DFT results

According to binary-encounter-Bethe (BEB) theory on Hartree-Fock orbitals with an ωB97M-V threshold, gaseous Ti(MeCp)I3 (name: triiodo(methylcyclopentadienyl)titanium) (remark: not checked against measurements; Hartree-Fock's electronic state may differ from DFT's) has a total electron-impact ionization cross section at 10 eV of 0.973 Å², a total electron-impact ionization cross section at 12 eV of 3.45 Å², a total electron-impact ionization cross section at 15 eV of 8.35 Å², a total electron-impact ionization cross section at 20 eV of 15.4 Å², a total electron-impact ionization cross section at 30 eV of 24.4 Å² and a total electron-impact ionization cross section at 50 eV of 30.6 Å². According to binary-encounter-Bethe (BEB) theory on Hartree-Fock orbitals with an ωB97M-V threshold, gaseous WO(OMe) (name: methoxooxotungsten) (remark: not checked against measurements; Hartree-Fock's electronic state may differ from DFT's) has a total electron-impact ionization cross section at 10 eV of 0.160 Å², a total electron-impact ionization cross section at 12 eV of 0.511 Å², a total electron-impact ionization cross section at 15 eV of 1.47 Å², a total electron-impact ionization cross section at 20 eV of 3.52 Å², a total electron-impact ionization cross section at 30 eV of 6.60 Å² and a total electron-impact ionization cross section at 50 eV of 9.26 Å². At the binary-encounter-Bethe (BEB) theory on Hartree-Fock orbitals with an ωB97M-V threshold level, gaseous SbCl3(PH3) (name: trichloro(phosphine)antimony) (remark: not checked against measurements) shows a total electron-impact ionization cross section at 10 eV of 0.0297 Å², a total electron-impact ionization cross section at 12 eV of 0.476 Å², a total electron-impact ionization cross section at 15 eV of 2.56 Å², a total electron-impact ionization cross section at 20 eV of 7.21 Å², a total electron-impact ionization cross section at 30 eV of 13.1 Å² and a total electron-impact ionization cross section at 50 eV of 17.4 Å². At the binary-encounter-Bethe (BEB) theory on Hartree-Fock orbitals with an ωB97M-V threshold level, gaseous CoCl2(OMe2) (name: dichloro(dimethyl ether)cobalt) (remark: not checked against measurements; Hartree-Fock's electronic state may differ from DFT's) shows a total electron-impact ionization cross section at 10 eV of 0.0363 Å², a total electron-impact ionization cross section at 12 eV of 0.420 Å², a total electron-impact ionization cross section at 15 eV of 2.14 Å², a total electron-impact ionization cross section at 20 eV of 5.36 Å², a total electron-impact ionization cross section at 30 eV of 10.2 Å² and a total electron-impact ionization cross section at 50 eV of 14.6 Å². According to binary-encounter-Bethe (BEB) theory on Hartree-Fock orbitals with an ωB97M-V threshold, gaseous NiF(acac) (name: (acetylacetonato)fluoronickel) (remark: not checked against measurements; its ionization threshold is unsure; Hartree-Fock's electronic state may differ from DFT's) has a total electron-impact ionization cross section at 10 eV of 0.111 Å², a total electron-impact ionization cross section at 12 eV of 0.411 Å², a total electron-impact ionization cross section at 15 eV of 1.10 Å², a total electron-impact ionization cross section at 20 eV of 3.73 Å², a total electron-impact ionization cross section at 30 eV of 8.61 Å² and a total electron-impact ionization cross section at 50 eV of 13.6 Å². At the binary-encounter-Bethe (BEB) theory on Hartree-Fock orbitals with an ωB97M-V threshold level, gaseous InH2(iPr) (name: dihydrido(isopropyl)indium) (remark: not checked against measurements) shows a total electron-impact ionization cross section at 10 eV of 0.216 Å², a total electron-impact ionization cross section at 12 eV of 0.776 Å², a total electron-impact ionization cross section at 15 eV of 2.08 Å², a total electron-impact ionization cross section at 20 eV of 5.05 Å², a total electron-impact ionization cross section at 30 eV of 9.12 Å² and a total electron-impact ionization cross section at 50 eV of 12.5 Å². At the binary-encounter-Bethe (BEB) theory on Hartree-Fock orbitals with an ωB97M-V threshold level, gaseous ScCl2I (name: dichloroiodoscandium) (remark: not checked against measurements; Hartree-Fock's electronic state may differ from DFT's) shows a total electron-impact ionization cross section at 10 eV of 0.00589 Å², a total electron-impact ionization cross section at 12 eV of 0.662 Å², a total electron-impact ionization cross section at 15 eV of 2.83 Å², a total electron-impact ionization cross section at 20 eV of 6.66 Å², a total electron-impact ionization cross section at 30 eV of 11.0 Å² and a total electron-impact ionization cross section at 50 eV of 13.9 Å². At the binary-encounter-Bethe (BEB) theory on Hartree-Fock orbitals with an ωB97M-V threshold level, gaseous benzotriazole (remark: not checked against measurements) shows a total electron-impact ionization cross section at 10 eV of 0.290 Å², a total electron-impact ionization cross section at 12 eV of 0.956 Å², a total electron-impact ionization cross section at 15 eV of 2.37 Å², a total electron-impact ionization cross section at 20 eV of 5.33 Å², a total electron-impact ionization cross section at 30 eV of 10.2 Å² and a total electron-impact ionization cross section at 50 eV of 14.8 Å². At the binary-encounter-Bethe (BEB) theory on Hartree-Fock orbitals with an ωB97M-V threshold level, gaseous Sb(OH) (name: hydroxoantimony) (remark: not checked against measurements) shows a total electron-impact ionization cross section at 10 eV of 0.492 Å², a total electron-impact ionization cross section at 12 eV of 1.07 Å², a total electron-impact ionization cross section at 15 eV of 1.99 Å², a total electron-impact ionization cross section at 20 eV of 3.39 Å², a total electron-impact ionization cross section at 30 eV of 5.16 Å² and a total electron-impact ionization cross section at 50 eV of 6.28 Å². According to binary-encounter-Bethe (BEB) theory on Hartree-Fock orbitals with an ωB97M-V threshold, gaseous ZnMe(vinyl) (name: methyl(vinyl)zinc) (remark: not checked against measurements) has a total electron-impact ionization cross section at 10 eV of 0.0730 Å², a total electron-impact ionization cross section at 12 eV of 0.682 Å², a total electron-impact ionization cross section at 15 eV of 1.86 Å², a total electron-impact ionization cross section at 20 eV of 4.16 Å², a total electron-impact ionization cross section at 30 eV of 7.42 Å² and a total electron-impact ionization cross section at 50 eV of 10.1 Å². According to binary-encounter-Bethe (BEB) theory on Hartree-Fock orbitals with an ωB97M-V threshold, gaseous ZnEt(OtBu) (name: (tert-butoxo)(ethyl)zinc) (remark: not checked against measurements) has a total electron-impact ionization cross section at 10 eV of 0.146 Å², a total electron-impact ionization cross section at 12 eV of 0.609 Å², a total electron-impact ionization cross section at 15 eV of 2.10 Å², a total electron-impact ionization cross section at 20 eV of 6.32 Å², a total electron-impact ionization cross section at 30 eV of 12.8 Å² and a total electron-impact ionization cross section at 50 eV of 18.5 Å². At the binary-encounter-Bethe (BEB) theory on Hartree-Fock orbitals with an ωB97M-V threshold level, gaseous YCl2(NHMe) (name: dichloro(methylamido)yttrium) (remark: not checked against measurements; Hartree-Fock's electronic state may differ from DFT's) shows a total electron-impact ionization cross section at 10 eV of 0.139 Å², a total electron-impact ionization cross section at 12 eV of 0.453 Å², a total electron-impact ionization cross section at 15 eV of 2.50 Å², a total electron-impact ionization cross section at 20 eV of 6.21 Å², a total electron-impact ionization cross section at 30 eV of 10.9 Å² and a total electron-impact ionization cross section at 50 eV of 14.8 Å².